Computed values

With DFT (r2SCAN), we obtain for BiTiNbO₆ (bismuth titanium niobium oxide) (space group P3̄1c, no. 163) a computed smallest direct gap including spin–orbit coupling (SOC) of 1.82 eV.